{"formula": "ZrO2", "case": "(110)-oriented slab, about 7 Å thick, with Se for the outermost O", "xc": "hybrid DFT (HSE06)", "theoretical Eg [eV]": 0.31}